[r²SCAN] Nd3P2Te(10-13) (P-3m1): work function Φ = 3.43 eV
[GGA-PBEsol] Mg3RhSn (Cmcm), (023) surface: work function Φ = 3.59 eV
[r²SCAN] Sm2RhGe3 (P6/mmm), (20-21) surface: work function Φ = 3.77 eV
[r²SCAN] SmNi2Sn2(1 1 2) (P4/nmm), spin-restricted: work function Φ = 4.08 eV